Computed values

formula; system; method; remark; result
polar orthorhombic (Pca21) HfO2 with Sc on 12.5% of the cation sites and compensating vacancies on 3.12% of the O sites; (001) film at 0% biaxial strain, one quasi-random Hf28Sc4O62 cell, uniform polarization reversal with the polar and spacer layers swapping roles; HSE06 on r2SCAN+rVV10 geometries; not checked against measurements; polarization switching barrier 54.3 meV per formula unit
zinc-doped wurtzite BeO (33.3% of cation sites); stress-free, one Be32Zn16O48 SQS, most favourable unconstrained ferroelectric reversal path identified in a cell of 48 f.u.; r²SCAN; not checked against measurements; polarization switching barrier 38.1 meV per formula unit
polar orthorhombic (Pca21) HfO2 with La on 6.25% of the cation sites and compensating vacancies on 1.56% of the O sites; (001) film, +2% biaxial strain, Hf30La2O63 SQS cell, homogeneous polarization switching via the tetragonal phase; r2SCAN+rVV10; "not checked against measurements; the tetragonal structure is no minimum here, so the path may pass by others"; "polarization switching barrier 64.0 meV per formula unit; E_reversed − E_initial (dopants fixed in place) 41.5 meV per formula unit; half of the polarisation reversal 2P_s along the c-axis 40.3 μC/cm2"
Hf0.5Zr0.5O2 (polar orthorhombic, No. 29) doped with Ba and Ta on 6.25% and 12.5% of the cation sites respectively; stress-free, one Hf13Zr13Ta4Ba2O64 SQS, most favourable unconstrained ferroelectric reversal path identified in a cell of 32 f.u.; HSE06 on r2SCAN+rVV10 geometries; "not checked against measurements; the saddle is unconfirmed"; polarization switching barrier 3.5 meV per formula unit
polar orthorhombic (Pca21) ZrO2 with Nd on 6.25% of the cation sites and compensating vacancies on 1.56% of the O sites; (001)-oriented film at +2% epitaxial strain, biaxial, one Zr30Nd2O63 special quasirandom structure, uniform switching through the Pbcm phase, oxygen ions passing through the cation planes; HSE06 on r2SCAN+rVV10 geometries; not checked against measurements; polarization switching barrier 173.4 meV per formula unit
magnesium- and silicon-codoped wurtzite AlN, with 8.33% and 8.33% of cation sites occupied, respectively; (0001) film, εxx = εyy = -2%, single SQS cell (Al40Mg4Si4N48), lowest unconstrained switching pathway found, 48 f.u. switched; LDA; not checked against measurements; polarization switching barrier 92.0 meV per formula unit
polar orthorhombic (Pca21) HfO2 with Lu on 6.25% of the cation sites and compensating vacancies on 1.56% of the O sites; (001) film at -2% biaxial strain, one quasi-random Hf30Lu2O63 cell, lowest unconstrained path found for polarization reversal in 32 formula units; r2SCAN+rVV10; "not checked against measurements; the path passes a structure below both polar states"; polarization switching barrier 29.9 meV per formula unit
calcium- and germanium-codoped wurtzite GaN, with 25% and 25% of cation sites occupied, respectively; stress-free, one Ga24Ca12Ge12N48 SQS, most favourable unconstrained ferroelectric reversal path identified in a cell of 48 f.u.; PBEsol; not checked against measurements; polarization switching barrier 58.5 meV per formula unit
Zr-doped wurtzite AlN with Zr on 6.25% of cation sites and charge-compensating vacancies on 2.08% of cation sites; (0001) film, εxx = εyy = +2%, single SQS cell (Al44Zr3N48), lowest unconstrained switching pathway found, 48 f.u. switched; r2SCAN+rVV10; not checked against measurements; polarization switching barrier 65.5 meV per formula unit
calcium- and hafnium-codoped wurtzite GaN, with 8.33% and 8.33% of cation sites occupied, respectively; (0001) film, -2% biaxial strain, Ga40Ca4Hf4N48 SQS cell, homogeneous polarization switching via the h-BN-like structure; PBEsol; not checked against measurements; "polarization switching barrier 514.9 meV per formula unit; E_reversed − E_initial (dopants fixed in place) 13.0 meV per formula unit; half of the polarisation reversal 2P_s along the c-axis 132.2 μC/cm2"
ferroelectric orthorhombic (Pca2_1) ZrO2 with 3.12% uncompensated oxygen vacancies (per O site); (111) film, 0% biaxial strain, Zr32O62 supercell, uniform polarization reversal via the tetragonal phase; r2SCAN+rVV10; not checked against measurements; "polarization switching barrier 44.8 meV per formula unit; E_reversed − E_initial (dopants fixed in place) 0.1 meV per formula unit; half of the polarisation reversal 2P_s along the c-axis 55.8 μC/cm2; out-of-plane spontaneous polarization 32.6 μC/cm2"
polar orthorhombic (Pca21) HfO2 with Ba on 3.12% of the cation sites and W on 3.12% of the cation sites; stress-free, one quasi-random Hf30BaWO64 cell, lowest unconstrained path found for polarization reversal in 32 formula units; PBEsol; not checked against measurements; polarization switching barrier 41.6 meV per formula unit
polar orthorhombic (Pca21) HfO2 with Sc on 6.25% of the cation sites and H on 3.12% of the anion sites; stress-free, one Hf30Sc2O62H2 SQS, most favourable unconstrained ferroelectric reversal path identified in a cell of 32 f.u.; r2SCAN+rVV10; not checked against measurements; polarization switching barrier 49.5 meV per formula unit
Hf0.5Zr0.5O2 (polar orthorhombic, No. 29) doped with Y and W on 6.25% and 3.12% of the cation sites respectively; zero pressure, single Zr15Hf14Y2WO64 SQS realization, uniform (no nucleation or domain walls) switching through the tetragonal phase; LDA; not checked against measurements; "polarization switching barrier 45.9 meV per formula unit; E_reversed − E_initial (dopants fixed in place) -5.5 meV per formula unit; half of the polarisation reversal 2P_s along the c-axis 55.6 μC/cm2"
HfO2 (polar orthorhombic, No. 29) doped with La and Nb on 6.25% and 6.25% of the cation sites respectively; (001)-oriented film at 0% epitaxial strain, biaxial, one Hf28La2Nb2O64 special quasirandom structure, uniform switching through the Pbcm phase, oxygen ions passing through the cation planes; PBEsol; not checked against measurements; "polarization switching barrier 152.2 meV per formula unit; E_reversed − E_initial (dopants fixed in place) 1.5 meV per formula unit; half of the polarisation reversal 2P_s along the c-axis 68.6 μC/cm2"
magnesium- and hafnium-codoped wurtzite AlN, with 16.7% and 16.7% of cation sites occupied, respectively; (0001) film, +2% biaxial strain, Al32Mg8Hf8N48 SQS cell, homogeneous polarization switching via the h-BN-like structure; r²SCAN; not checked against measurements; "polarization switching barrier 144.9 meV per formula unit; E_reversed − E_initial (dopants fixed in place) -5.7 meV per formula unit; half of the polarisation reversal 2P_s along the c-axis 103.8 μC/cm2"
polar orthorhombic (Pca21) Hf0.5Zr0.5O2 with Sc on 12.5% of the cation sites and compensating vacancies on 3.12% of the O sites; (001)-oriented film at 0% epitaxial strain, biaxial, one Hf14Zr14Sc4O62 special quasirandom structure, uniform switching through the Pbcm phase, oxygen ions passing through the cation planes; r2SCAN+rVV10; not checked against measurements; "polarization switching barrier 181.6 meV per formula unit; E_reversed − E_initial (dopants fixed in place) 14.6 meV per formula unit; half of the polarisation reversal 2P_s along the c-axis 72.7 μC/cm2"
polar orthorhombic (Pca21) ZrO2 with N on 3.12% of the anion sites and compensating vacancies on 1.56% of the O sites; biaxially strained (-2%) (111) film, Zr32O61N2 cell, single-domain reversal with the polar and non-polar spacer layers swapping roles; PBEsol; not checked against measurements; "polarization switching barrier 51.0 meV per formula unit; E_reversed − E_initial (dopants fixed in place) 43.6 meV per formula unit; half of the polarisation reversal 2P_s along the c-axis 54.1 μC/cm2"
polar orthorhombic (Pca21) HfO2 with uncompensated vacancies on 3.12% of the O sites; (111) film at +2% biaxial strain, Hf32O62 cell, lowest unconstrained path found for polarization reversal in 32 formula units; r2SCAN+rVV10; "not checked against measurements; the saddle is unconfirmed; a path that begins at a vacancy wasn't tried"; polarization switching barrier 27.8 meV per formula unit
polar orthorhombic (Pca21) ZrO2 with Zn on 3.12% of the cation sites and compensating vacancies on 1.56% of the O sites; (001) film at -2% biaxial strain, one quasi-random Zr31ZnO63 cell, lowest unconstrained path found for polarization reversal in 32 formula units; r2SCAN+rVV10; "not checked against measurements; the path passes a structure below both polar states"; polarization switching barrier 25.4 meV per formula unit
lithium- and phosphorus-codoped wurtzite AlN, with 8.33% and 8.33% of cation sites occupied, respectively; zero stress, single Al40Li4P4N48 SQS, homogeneous polarization switching via the nonpolar h-BN-like phase; r2SCAN+rVV10; not checked against measurements; "polarization switching barrier 160.6 meV per formula unit; E_reversed − E_initial (dopants fixed in place) 10.6 meV per formula unit; half of the polarisation reversal 2P_s along the c-axis 134.7 μC/cm2"
strontium- and hafnium-codoped wurtzite GaN, with 25% and 25% of cation sites occupied, respectively; stress-free, one Ga24Sr12Hf12N48 SQS, most favourable unconstrained ferroelectric reversal path identified in a cell of 48 f.u.; r2SCAN+rVV10; "not checked against measurements; the saddle is unconfirmed"; polarization switching barrier 37.4 meV per formula unit
gadolinium-doped wurtzite GaN (33.3% of cation sites); (0001) film, -2% biaxial strain, Ga32Gd16N48 SQS cell, homogeneous polarization switching via the h-BN-like structure; r2SCAN+rVV10; not checked against measurements; "polarization switching barrier 412.3 meV per formula unit; E_reversed − E_initial (dopants fixed in place) 3.3 meV per formula unit"
HfO2 (polar orthorhombic, No. 29) doped with Ca and Nb on 3.12% and 6.25% of the cation sites respectively; unstressed, a single quasi-random Hf29Nb2CaO64 supercell, uniform P reversal in which polar and spacer layers trade places; PBEsol; "not checked against measurements; another path to the same state is lower"; polarization switching barrier 80.5 meV per formula unit
Hf0.5Zr0.5O2 (polar orthorhombic, No. 29) doped with Al and P on 3.12% and 3.12% of the cation sites respectively; zero pressure, single Hf15Zr15AlPO64 SQS realization, uniform (no nucleation or domain walls) switching through the tetragonal phase; HSE06 on r2SCAN+rVV10 geometries; "not checked against measurements; the tetragonal structure is distorted"; polarization switching barrier 52.6 meV per formula unit
calcium- and zirconium-codoped wurtzite GaN, with 16.7% and 16.7% of cation sites occupied, respectively; (0001) film, εxx = εyy = 0%, single SQS cell (Ga32Ca8Zr8N48), lowest unconstrained switching pathway found, 48 f.u. switched; HSE06 on r2SCAN+rVV10 geometries; not checked against measurements; polarization switching barrier 59.2 meV per formula unit
polar orthorhombic (Pca21) Hf0.5Zr0.5O2 with Al on 3.12% of the cation sites and H on 1.56% of the anion sites; stress-free, one Zr16Hf15AlO63H SQS, most favourable unconstrained ferroelectric reversal path identified in a cell of 32 f.u.; r²SCAN; not checked against measurements; polarization switching barrier 47.2 meV per formula unit
yttrium-doped wurtzite AlN (8.33% of cation sites); (0001) film, -1% biaxial strain, Al44Y4N48 SQS cell, homogeneous polarization switching via the h-BN-like structure; r2SCAN+rVV10; not checked against measurements; "polarization switching barrier 484.7 meV per formula unit; E_reversed − E_initial (dopants fixed in place) 0.7 meV per formula unit"
HfO2 (polar orthorhombic, No. 29) doped with Sr and Mo on 6.25% and 6.25% of the cation sites respectively; no applied stress, one quasirandom Hf28Sr2Mo2O64 supercell, single-domain homogeneous reversal, Pbcm-mediated, O crossing from one side of the cation planes to the other; r²SCAN; not checked against measurements; "polarization switching barrier 149.9 meV per formula unit; E_reversed − E_initial (dopants fixed in place) 4.3 meV per formula unit; half of the polarisation reversal 2P_s along the c-axis 71.0 μC/cm2"
chromium-doped wurtzite GaN (16.7% of cation sites); zero stress, single Ga40Cr8N48 SQS, homogeneous polarization switching via the nonpolar h-BN-like phase; HSE06 on r2SCAN+rVV10 geometries; not checked against measurements; polarization switching barrier 327.1 meV per formula unit
ZrO2 (polar orthorhombic, No. 29) doped with Ba and Ta on 6.25% and 12.5% of the cation sites respectively; stress-free, one Zr26Ta4Ba2O64 SQS, most favourable unconstrained ferroelectric reversal path identified in a cell of 32 f.u.; r2SCAN+rVV10; not checked against measurements; polarization switching barrier 8.2 meV per formula unit
polar orthorhombic (Pca21) Hf0.5Zr0.5O2 with Ca on 6.25% of the cation sites and compensating vacancies on 3.12% of the O sites; (001) film at 0% biaxial strain, one quasi-random Hf15Zr15Ca2O62 cell, lowest unconstrained path found for polarization reversal in 32 formula units; r2SCAN+rVV10; "not checked against measurements; the path passes a structure below both polar states"; polarization switching barrier 31.2 meV per formula unit